We ran DFT-PBEsol on PtRu (P4/mmm) and found that its DOS near E$_F$ (about ±0.4 eV) is 1.308 states/eV per atom and its maximum zone-centre vibrational frequency of the computational cell is 222.0 cm^-1.
We ran DFT-PBEsol on Al$_4$C$_2$SSe (I$\bar{4}$) and found that its harmonic mean of the directional hole effective masses is 0.429 m0, its Hill shear modulus is 63.74 GPa, its Young's modulus E in the Hill approximation is 160.6 GPa, its C$_{11}$ is 169.4 GPa and its C$_{12}$ is 78.64 GPa.
When Pd$_3$NbMg$_2$ (P4/mmm) (+2% biaxial strain parallel to (100), zero out-of-plane strain) is calculated with DFT-HSE06, the computed E$_g$ is 0.00 eV.
We ran DFT-PBEsol on AgCs$_3$Te (P6$_3$/m) (uniaxial [0001] strain of -1%) and found that its atomic volume is 46.1 Å³ per atom.